Q: What does DFT (PBEsol) give for a (11-20)-oriented surface of δ-WN (P-6m2) (film thickness 7.1 Å)?
A: The average distance from each atom to its closest neighbor is 2.123 Å, the film thickness t from the outermost nuclear positions is 5.551 Å and the separation of the closest pair of atoms is 2.083 Å.